Computed values

Within DFT (PBE), rhombohedral La<sub>2</sub>RuBiO<sub>6</sub> (#146) (external pressure of 5 GPa) is found to have a density of states N(E) averaged over approximately E<sub>F</sub> ± 0.2 eV of 0.361 states/eV per atom, a DOS spin polarization near E<sub>F</sub> of -98.20 % and a maximum site-projected spin moment of 0.770 Bohr magnetons.